At the VASP (PBEsol, Makov-Payne) level, threefold-coordinated oxygen vacancy adjacent to Y in HfO2 at Δμ(O) = −1.5 eV (remark: Fermi level 2 eV below the conduction edge) shows an E^f of 2.58 eV.